First-principles data

CuPt-ordered GaAlAs2 (R3m) / DFT-r2SCAN (remark: signs depend on the cell's orientation) / piezoelectric matrix element d15 (strain-charge form): 1.8 pC/N / piezoelectric matrix element d22 (strain-charge form): 1.0 pC/N / piezoelectric matrix element d31 (strain-charge form): 0.7 pC/N / piezoelectric matrix element d33 (strain-charge form): -1.3 pC/N